Calculated properties

When the (001) facet of C49-titanium disilicide (8.8-Å-thick slab) is calculated with PBE, the density of states N(E) averaged over approximately EF ± 0.2 eV is 0.341 states/eV per atom.
We ran PBE on the (100) facet of titanium niobium oxide (TiNbO4) (space group I-4m2, no. 119) (5.9-Å-thick slab) and found that its density of states N(E) averaged over approximately EF ± 0.2 eV is 0.353 states/eV per atom, its spin polarization near EF is 19.83 % and its largest single-site spin moment (m_max) is 0.170 μB.
We ran PBE on the (001) surface of HfZr2CN2 (space group Immm) (14.7 Å film) and found that its density of states N(E) averaged over approximately EF ± 0.2 eV is 0.346 states/eV per atom.
We ran LDA (VWN) on dhcp silver and found that its density of states N(E) averaged over approximately EF ± 0.2 eV is 0.270 states/eV per atom and its ⟨vF⟩ is 13.66 10⁵ m/s.
When the (100) facet of Ag-Sn compound Ag3Sn (space group Pmmn, no. 59) (9.5-Å-thick slab) is calculated with PBE, the density of states N(E) averaged over approximately EF ± 0.2 eV is 0.239 states/eV per atom.
We ran LDA (VWN) on a film with its surfaces parallel to the (100) planes of Ta-Mo compound TaMo (t ≈ 10 Å, outermost Ta atoms replaced with Nb) and found that its density of states N(E) averaged over approximately EF ± 0.2 eV is 1.330 states/eV per atom.
When the (110) facet of ZrTiGe2Si2 (space group F222, no. 22) (11.0-Å-thick slab) is calculated with rev-vdW-DF2, the density of states N(E) averaged over approximately EF ± 0.2 eV is 0.503 states/eV per atom.
When the (10-10) facet of cobalt aluminide (space group R-3m, no. 166) (4.6-Å-thick slab) is calculated with r2SCAN, the density of states N(E) averaged over approximately EF ± 0.2 eV is 0.412 states/eV per atom, the spin polarization near EF is 5.30 % and the largest single-site spin moment (m_max) is 1.711 μB.